Within r2SCAN+rVV10, the (101̄1) surface plane of Pd₂₀Sb₇ in R3̄ is found to have a surface energy σ of 1.57 J m-2.
Within r²SCAN, MgHf3N4 in Pm-3m is found to have a ΔE_f of -1.85 eV atom⁻¹.
MnFe₆Ge in P6̄m2 was studied in r²SCAN, where its magnetic moment equals 1.29 μB per atom.
Within r2SCAN+U, scaled to measurement, MgSbS₂Cl in C2/m is found to have a Mn²⁺ emission energy (r2SCAN+U) of 1.91 eV.
Within HSE, SrTiO₃ in R3c is found to have a ΔE_f of -3.27 eV atom⁻¹. In the lab, SrTiO3 (Pm-3m) shows a formation enthalpy of -3.4666 eV/atom (298 K).
ordered AgIn₀.₅Ga₀.₅TeSe in C2 was studied in r2SCAN+rVV10, without spin-orbit coupling, over all directions, where its average electron effective mass equals 0.09 m₀.
ZnIn₂SnP₄ in I4̄2m (start: r²SCAN) was studied in GW (G₀W₀@r2SCAN), where its theoretical energy gap equals 1.47 eV.
Li₂BeSiO₄ in Pc was studied in r²SCAN, where its STH level depth equals 2.38 eV and its stabilisation energy of the self-trapped hole relative to the delocalised hole equals 0.831 eV.
LaMgI₅ in Cmcm was studied in r2SCAN+rVV10, where its rigidity modulus equals 10 GPa and its modulus of elasticity in tension equals 26 GPa.
Within r2SCAN+rVV10, HfFeP in Pnma is found to have an elongation of the crystal's equilibrium form of 1.05, a flatness of the Wulff polyhedron of 1.02, a fraction of the Wulff shape covered by the predominant {hkl} family of 35 %, an average surface energy of the equilibrium crystal shape of 2.135 J m-2, an energy of formation for a particle 5 nanometres in size of -0.746 eV atom⁻¹ and a Wulff crystal sphericity of 0.93.
Ca₈Pt₇GeF₄₈ in R3̄ was studied in r2SCAN0, where its mean atomic volume equals 14.8 Å³ per atom.
HfTi2C3 in Immm was studied in r²SCAN, where its mean atomic volume equals 11.0 Å³ per atom.
Within r²SCAN, Ag₈Zn₄In in P4̄3m is found to have a bulk modulus of 98 GPa.
Within r2SCAN+U, Sr₄Mg₄Co₃Sn(PO₄)₈ in P1 (remark: the magnetic order is undecided) is found to have a maximum local moment m_max of 2.61 μB, a magnetic polarization J of 0.06 T and an energy of the lowest non-ferromagnetic order relative to the ferromagnetic state of -1 meV per magnetic atom.
Cu₂GeTeS₂ in Cc was studied in r2SCAN+rVV10, where its ΔE_f equals -0.26 eV atom⁻¹.
Within HSE, ordered AlSb₀.₂₅P₀.₇₅ in Amm2 is found to have a theoretical energy gap of 0.98 eV.
BaSrHfSnO6 in F-43m was studied in an optimally tuned hybrid with spin-orbit coupling, where its theoretical energy gap equals 6.56 eV.
Ti₇Co₁₆Ge₈Bi in Fm3̄m was studied in r²SCAN, where its mean atomic volume equals 12.6 Å³ per atom.
Within r²SCAN, a neutral Se vacancy in CsBi4Se7 in C2/m (Se-rich) is found to have a formation energy of 0.59 eV.
Within RPBE against the same mixture relaxed again, LaCoSb₂ in P4/nmm (compare: mixture) is found to have a RPBE energy relative to the mixture of competing phases of 47 meV per atom.
Within r²SCAN, LuAsSe in Pnma is found to have a mean atomic volume of 21.2 Å³ per atom.
Within r²SCAN, Sr2Ag2Al in Immm is found to have a magnetic moment of 0.00 μB per atom.
Within r²SCAN, Dy2InTe in Cmcm is found to have a formation energy E_f of the most favorable swap defect between two different elements of 0.99 eV.
Within r2SCAN+U, Mg₂MnSbO₆ in P1 is found to have an OH* binding free energy ΔG_OH of 1.17 eV, an overpotential for the oxygen evolution reaction (OER) of 0.96 V, a ΔG(OH* → O*) of 2.19 eV and an absolute deviation of ΔG_O − ΔG_OH from 1.6 eV of 0.59 eV.